{"formula": "Lu2O5Ti", "sg": "C2/c, monoclinic", "xc": "HSE06", "lattice parameter a [angstrom]": 11.44, "b [angstrom]": 5.198, "length of lattice vector c [angstrom]": 7.402, "mass per unit volume [g/cm^3]": 7.884, "average nearest-neighbor distance [angstrom]": 2.000, "lattice angle β of the conventional cell [°]": 113.8}
{"formula": "ordered Hf0.2Zr0.8Se2", "sg": "P-3m1, trigonal", "case": "+1% [11-20] uniaxial strain", "xc": "r²SCAN+rVV10", "lattice parameter a [angstrom]": 3.786, "length of lattice vector c [angstrom]": 30.87, "mass per unit volume [g/cm^3]": 5.743, "average nearest-neighbor distance [angstrom]": 2.685, "distance from selenium to the closest atom in its first coordination shell [angstrom]": 2.672, "longest Se bond length in the first coordination shell [angstrom]": 2.696}